Compound; Symmetry; Case; Functional; Remark; Threshold defect concentration (lowering the lattice thermal conductivity at 300 K by 10%) [cm⁻³]; Threshold defect concentration (lowering the lattice thermal conductivity at 300 K by 50%) [cm⁻³]
wurtzite GaN; P63mc, hexagonal; substitutional lithium impurity at the gallium site (Li_Ga), neutral, 2 unpaired electrons, averaged over directions; PBEsol (partly with r2SCAN force constants) + T-matrix and Boltzmann transport; "the same calculation in r2SCAN missed its lab check; leaves out scattering by the defect's spin or reorientation; the change in the bonds probably reaches beyond the atoms calculated; from a small supercell, whose images affect the defect strongly; sensitive to a small gap between the defect's levels"; 4.3e+18; 6.2e+19
ZB GaAs; -; chromium interstitial defect (Cr_i), charge +1, 5 unpaired electrons, no free-carrier scattering; HSE06 (partly with r2SCAN force constants) + T-matrix and Boltzmann transport; "the same calculation in r2SCAN missed its lab check on dopants that give free carriers; the defect's scattering is probably a little low; leaves out scattering by the defect's spin or reorientation"; 1.3e+19; 2e+20
corundum (Al2O3); -; iron interstitial defect (Fe_i), charge +1, 3 unpaired electrons, no free-carrier scattering, averaged over directions; PBEsol (partly with r2SCAN force constants) + T-matrix and Boltzmann transport; "the same calculation in r2SCAN missed its lab check on dopants that give free carriers; the defect's scattering is probably a little low; leaves out scattering by the defect's spin or reorientation; sensitive to a small gap between the defect's levels"; 2.2e+19; 3.5e+20